DFT results

* H interstitial near the o-HfO2(100)/a-SiO2 interface, z = 1.5 Å into a-SiO2 (z = 0 at interface 2), nearest bonded atoms 1 O at q = +1, 1 Hf and 1 Si at q = -1: HSE06 (remark: one site in one model; shallow levels aren't counted; its depth differs with its charge) favoured charge state with the Fermi level at the valence band edge of orthorhombic HfO2 1 e, equilibrium defect charge state for EF at the orthorhombic HfO2 CBM -1 e
* interstitial H near the interface of orthorhombic HfO2(100) on amorphous Al2O3, 1.5 Å into the orthorhombic HfO2 from interface 1, bonded to 1 Hf + 1 O at charge +1, bonded to 2 Hf at charge -1: HISS (remark: one site in one model; shallow levels aren't counted) favoured charge state with the Fermi level at the valence band edge of orthorhombic HfO2 1 e, equilibrium defect charge state for EF at the orthorhombic HfO2 CBM -1 e